Simulation summary

Zr2NbC3 (P-3m1)
functional: phonons alone in r²SCAN, at 300 K
mean free path of electrons at 300 K in r2SCAN: 5.2 nm

monoclinic HfTi5N5(101) (C2/m)
functional: r2SCAN
work function: 2.81 eV

trigonal Li2CdO2 (P-3m1)
functional: r2SCAN
net moment: 0.00 μB/atom

NiRhB (Pnma), (102) surface, no spin
functional: r2SCAN
work function: 4.63 eV

cubic HgGa2O4 (Fd-3m)
functional: r2SCAN
net moment: 0.00 μB/atom

orthorhombic Pd4Au3 (Immm)
functional: r2SCAN
density: 15.08 g/cm³
energy above competing phases: 12 meV/atom
cohesive energy: 3.89 eV/atom
states at Fermi level: 0.93 per eV per atom

tetragonal Li2SnSiS4 (I-42m)
functional: r²SCANh, of the electrons alone, at long wavelengths
birefringence: 0.082
refractive index: 2.666

orthorhombic CaCu3Ga2(221) (Cmmm)
functional: r2SCAN
work function: 3.77 eV

Sc4Ge3O12 (P-1)
functional: r2SCAN
density: 4.96 g/cm³
energy above competing phases: 76 meV/atom
cohesive energy: 6.10 eV/atom

orthorhombic Mn2Pd5Cu (Cmmm)
functional: r2SCAN
volume: 14.4 Å³/atom

hexagonal HoCuGe (P6_3mc)
functional: r2SCAN
phonon-limited resistivity at 300 K: 35.1 μΩ cm

ZnSc2Se4 spinel
functional: r²SCAN, from the elastic constants
longitudinal sound speed of a polycrystal: 4.80 km/s
shear sound speed of a polycrystal: 2.52 km/s
Debye temperature from the elastic constants: 290 K

rutile NbO2 (P42/mnm)
functional: r2SCAN
calculated band gap: 0.00 eV
experiment: NbO2 (I41/a): band gap 0.88 eV

tetragonal V6AlSn (P4/mmm)
functional: r2SCAN
calculated band gap: 0.00 eV

orthorhombic SmPd2Ge(211) (Pnma)
functional: r2SCAN
surface energy: 1.25 J/m2

monoclinic Nb6SiC3 (P2_1/m)
functional: r2SCAN
width of the hyperbolic range of photon energy: 0.00 eV
chroma C*: 4
lightness L*: 78
redness a*: -1
yellowness b*: 4
least plasma energy over polarisations: 2.05 eV

LaGaSe2 (Pm)
functional: r2SCAN
energy of formation: -1.60 eV/atom

trigonal Sr4Ta2O9 (P-3c1)
functional: HSE06
energy of formation: -3.06 eV/atom

orthorhombic Rb2GeP2 (Ibam)
functional: r²SCAN+rVV10
energy of formation: -0.49 eV/atom

orthorhombic PbLu2S4 (Pnma)
functional: r²SCAN+rVV10
volume: 23.3 Å³/atom

hexagonal Laves phase MgCo2
functional: r2SCAN
largest atomic moment: 1.87 μB
magnetisation: 0.94 T
size of the spin polarisation at Fermi level: 61 %
lead of parallel spins over the best other order: 67 meV per magnetic atom

orthorhombic CsErZnTe3 (Cmcm)
functional: HSEsol
remark: 4f moments left out
net moment: 0.00 μB/atom

Ba2InNbO6 (Fm-3m)
functional: Boltzmann equation in r²SCAN
share of the lattice thermal conductivity that is tunnelling between modes at 300 K by the Boltzmann equation in r2SCAN: 7.21 %
ratio of the best direction's lattice thermal conductivity to the worst's at 300 K by the Boltzmann equation in r2SCAN: 1.00
lattice thermal conductivity in r2SCAN at 300 K in the worst direction: 5.65 W/(m K)
mean width of the phonons, as a share of their frequency, at 300 K by the Boltzmann equation in r2SCAN: 2.47 %
mean lattice thermal conductivity at 300 K by the Boltzmann equation in r2SCAN: 5.65 W/(m K)

monoclinic HfVO4 (P2/c)
functional: r²SCAN+U
largest atomic moment: 0.78 μB
magnetisation: 0.00 T
lead of parallel spins over the best other order: -1 meV per magnetic atom

cubic cadmium oxide (Pm-3m)
functional: Meep, on r²SCAN
wire-grid extinction ratio at 365 nm: 9.7 dB
wire-grid transmittance at 365 nm: 76 %

rhombohedral ZrNb3C4(01-18) (R-3m)
functional: r2SCAN
work function: 3.48 eV

rhombohedral Sr6CaSn(BO3)6 (R-3)
functional: r²SCANh
volume: 12.5 Å³/atom

β-vanadium(V) oxide(001)
functional: r²SCAN+D4
surface energy: 0.17 J/m2

Bi3InTa4O16 (P1)
functional: HSE06
calculated least direct gap: 4.33 eV
density: 9.05 g/cm³
energy above competing phases: 33 meV/atom

tetragonal Y5InTe4 (I4/m)
functional: r²SCAN+rVV10
ratio of the second-greatest to the greatest of the three principal plasma energies: 0.87
share of sunlight that a flat surface absorbs: 58 %
transmittance of daylight through a film 200 nm thick: 0.00 %
plasmonic quality −ε1/ε2 at 555 nm: 0.00
reflectance at 555 nm: 36 %
contrast of the reflectance between polarisations at 555 nm: 4 points

orthorhombic Sc3Cu4Ge4 (Immm)
functional: r²SCAN, for the best-conducting or the mean polarisation
remark: above a zero of ε1 at 1.04 eV that is too damped to count
energy of the lowest plasmon for the best-conducting or the mean polarisation: 16.16 eV

monoclinic Cd2Si2AsP3 (C2)
functional: r2SCAN
remark: without LO-TO splitting
top optical phonon: 475 cm-1